Simulation summary

monoclinic CaY2Ti2O7 (space group Cm) by r²SCAN+U -> G-modulus 60 GPa, Young's modulus E 161 GPa
monoclinic CoO (space group C2/m) by r²SCAN+U -> G-modulus 70 GPa, Young's modulus E 186 GPa [experiment: CoO (Fm-3m): shear modulus = 72 GPa (polycrystal, 298 K), Young's modulus = 170 GPa (before the drop near the Néel temperature)]
tetragonal ZnWS4 (space group I-4) by r²SCAN+rVV10 -> G-modulus 16 GPa, Young's modulus E 38 GPa
Ti3FeCo2N (space group Fd-3m) by r2SCAN -> G-modulus 116 GPa, Young's modulus E 290 GPa
trigonal AgSbTe (space group P3m1) by r²SCAN+rVV10 -> G-modulus 13 GPa, Young's modulus E 36 GPa
orthorhombic WMn2B2 (space group Amm2) by r2SCAN -> G-modulus 173 GPa, Young's modulus E 414 GPa
Be2C (space group Fm-3m) by r²SCAN+rVV10 -> G-modulus 244 GPa, Young's modulus E 526 GPa [experiment: Young's modulus = 313.81 GPa (293 K)]
Ho4Os7Si6 (space group Im-3m) by r2SCAN -> G-modulus 103 GPa, Young's modulus E 263 GPa
rhombohedral HfZrMn4 (space group R3m) by r2SCAN -> G-modulus 86 GPa, Young's modulus E 184 GPa
B20-type MnGe by PBEsol -> G-modulus 81 GPa, Young's modulus E 205 GPa
orthorhombic Pd3B (space group Pnma) by r2SCAN -> G-modulus 56 GPa, Young's modulus E 154 GPa
monoclinic BaSrBr4 (space group P2_1/m) by r2SCAN -> G-modulus 10 GPa, Young's modulus E 27 GPa
rhombohedral ScHf2Ni9 (space group R-3m) by PBEsol -> G-modulus 82 GPa, Young's modulus E 215 GPa
Mn2Pd2B (space group P4/mmm) by r2SCAN -> G-modulus 52 GPa, Young's modulus E 137 GPa
monoclinic MgCrP4O12 (space group C2/c) by r²SCAN+U -> G-modulus 39 GPa, Young's modulus E 98 GPa
orthorhombic Be4AlO4N (space group Imm2) by r2SCAN -> G-modulus 142 GPa, Young's modulus E 347 GPa
monoclinic Cs4Cu4MgCoScF24 (space group P2/m) by r²SCAN+U -> G-modulus 21 GPa, Young's modulus E 55 GPa
orthorhombic AgInSe2 by r²SCAN+rVV10 -> G-modulus 12 GPa, Young's modulus E 34 GPa
orthorhombic CoNiPd4Si3 (space group Amm2) by PBEsol -> G-modulus 42 GPa, Young's modulus E 117 GPa
tetragonal CsHF2 by r2SCAN -> G-modulus 8 GPa, Young's modulus E 20 GPa
rhombohedral BaCa2MnPHF4 (space group R-3m) by r2SCAN -> G-modulus 31 GPa, Young's modulus E 81 GPa
monoclinic KFe2(HSeO3)(SeO3)3 (space group P2) by r²SCAN+U -> G-modulus 26 GPa, Young's modulus E 65 GPa
monoclinic AgAu6Zn2Al (space group P2_1) by r²SCAN+rVV10 -> G-modulus 23 GPa, Young's modulus E 64 GPa
tetragonal La3Mn2N6 (space group I4/mmm) by r2SCAN -> G-modulus 77 GPa, Young's modulus E 200 GPa